| crystal | space group | theory | calculated blueshift of the absorption onset from the bandgap [eV] | direct optical absorption onset E_onset at 10 μm⁻¹ [eV] | α at 589 nm (direct transitions only) [per μm] | ideal PCE at 0.5 μm absorber thickness (direct transitions only) [%] |
|---|---|---|---|---|---|---|
| V2FeRuAs2 | Pm | r2SCAN shifted to the HSE06 gap | 0.66 | 2.10 | 11 | 18.3 |
| PuCs3Br7 | Cm | r2SCAN+rVV10 shifted to the HSE06 gap | 0.02 | 4.16 | 0.81 | 22.0 |
| InLaSr2Se4 | P2/m | r2SCAN+rVV10 shifted to the HSE06 gap | 1.55 | 2.95 | 2.6 | 3.3 |
| AgVF6 | R-3 | r2SCAN shifted to the HSE06 gap | 0.00 | 2.24 | 0.00 | 16.5 |